First-principles data

monoclinic mercury indium lead bromide (HgIn<sub>2</sub>PbBr<sub>4</sub>) [C2/m, monoclinic] by r2SCAN meta-GGA -> V/N 33.5 Å³/atom
rhombohedral tantalum titanium carbide (Ta<sub>6</sub>TiC<sub>7</sub>) [R-3m, rhombohedral], Ta-site Mo (MoTa) (site 3 of 3), 16.7% Mo doping by HSEsol -> density of states N(E) averaged over approximately E<sub>F</sub> ± 0.4 eV 0.273 states/eV per atom